gas-phase reaction InBr3 + HF → InFBr2 + HBr
functional: transition-state theory on CCSD(T)//ωB97M-V
remark: not checked against measurements; the saddle lies below the separated products; a lower saddle may have been missed; the barrier from the reactants' complex may be much higher
log10 of the rate per molecule in s⁻¹ at a co-reactant partial pressure of 100 Pa and 200 °C: -0.9
log10 of the rate per molecule in s⁻¹ at a co-reactant partial pressure of 100 Pa and 300 °C: 0.1
log10 of the rate per molecule in s⁻¹ at a co-reactant partial pressure of 100 Pa and 400 °C: 0.6

gas-phase reaction TiBr4 + HF → TiFBr3 + HBr
functional: transition-state theory on ωB97M-V//PBE0-D3(BJ)
remark: not checked against measurements; the barrier from the reactants' complex may be much higher
log10 of the rate per molecule in s⁻¹ at a co-reactant partial pressure of 100 Pa and 200 °C: -0.5
log10 of the rate per molecule in s⁻¹ at a co-reactant partial pressure of 100 Pa and 300 °C: 0.3
log10 of the rate per molecule in s⁻¹ at a co-reactant partial pressure of 100 Pa and 400 °C: 0.8